DFT results

a-Ga-Zn-O (cation ratio Ga:Zn = 1:2), Zn atom (bonded to 3 O and 1 H; to 4 O without the defect; 1.73 Å from the defect) at an O vacancy with one H 2.1 Å away (charge +1; as H on metal; the missing O was bonded to 3 Ga; the metals nearest to the vacant site are Ga at 1.9 Å, Ga at 2.2 Å, Ga at 2.4 Å, Zn at 2.6 Å and Zn at 2.7 Å) | r2SCAN (remark: such values missed their lab check; a learned potential made the glass) | nuclear quadrupole coupling constant C_Q of ⁶⁷Zn: 20.3 MHz | electric-field-gradient (EFG) asymmetry η: 0.73
gaseous Cu(acac)(NMe3), name: (acetylacetonato)(trimethylamine)copper | ωB97M-V without VV10//ωB97X-D3(BJ) (remark: not checked against measurements) | mean static electronic polarizability ⟨α⟩: 21.3 Å³